DFT results

Within r²SCAN+rVV10, KAlO₂ (potassium aluminate) (space group Ima2) is found to have an energy of formation of -2.84 eV per atom. In experiments on KAlO2 (Pbca), the formation enthalpy is -1141 kJ/mol (298 K).
SnF₂ (stannous fluoride) (space group Fm3̄m) was studied in r²SCAN, where its energy of formation equals -2.26 eV per atom. As measured, SnF2 (C2/c) has a formation enthalpy of -648.5 kJ/mol (298.15 K).
Within r²SCAN, ZnGeTeO₆ (space group P312) is found to have an energy of formation of -1.43 eV per atom.
LiAgF₄ (space group C2/m) was studied in r²SCAN, where its energy of formation equals -1.88 eV per atom.
Within r²SCAN+rVV10, KTa₂S₄ (space group P2/m) is found to have an energy of formation of -1.27 eV per atom.
Within r²SCAN, ZnNi(CN)₄ (zinc tetracyanonickelate) (space group I4̄m2) is found to have an energy of formation of 0.19 eV per atom.
TiTcAl₆ (space group Cmmm) was studied in r²SCAN, where its energy of formation equals -0.42 eV per atom.
LiMgPdSb (space group F4̄3m) was studied in r²SCAN, where its energy of formation equals -0.49 eV per atom.
Within r²SCAN+rVV10, KBa₄As₃O (space group I4/mcm) is found to have an energy of formation of -1.61 eV per atom.
Within r²SCAN, Sc3B4 (space group Immm) is found to have an energy of formation of -0.70 eV per atom.
RbCl₅ (space group I4/mmm) was studied in r²SCAN+rVV10, where its energy of formation equals -0.89 eV per atom.
Within r²SCAN, RbTiO₂(OH) (space group Ama2) is found to have an energy of formation of -2.42 eV per atom.
BaTi₃Bi₄ (space group Fmmm) was studied in r²SCAN, where its energy of formation equals -0.52 eV per atom.
Li2O (space group Fm-3m) was studied in HSE, where its energy of formation equals -1.89 eV per atom. Measurements on it find a formation enthalpy of -142.4 kcal/mol (fluorite type, 298 K).
Within r²SCAN, TiAl₄C₄ (space group R3̄m) is found to have an energy of formation of -0.15 eV per atom.
Os₂CuAu₂Al₃ (space group P4/mmm) was studied in GGA-PBEsol, where its energy of formation equals -0.33 eV per atom.